We ran r²SCAN + Boltzmann transport with a constant mean free path on ZrPtGa in P-62c (r2SCAN structure) (remark: this method missed its lab check; so anisotropic that a polycrystal's value can lie far from the mean) and found that its apparent carrier concentration from the magnitude of the mean Hall coefficient at 295 K is 0.655 ×10²² cm⁻³ and its Hall mobility at 295 K normalized to a 1 nm mean free path is 2.47 cm²/Vs.
When hexagonal MoS₂ in No. 194 (2H structure, tensile strain applied along [2-1-10], other strain components free to relax) is calculated with r²SCAN+rVV10 (remark: the structure may change to another form before the highest stress; on a k-mesh that may miss the band edges), the calculated bandgap under a tensile strain of 20% is 0.00 eV, the calculated bandgap under a tensile strain of 22.5% is 0.00 eV and the calculated bandgap under a tensile strain of 25% is 0.00 eV.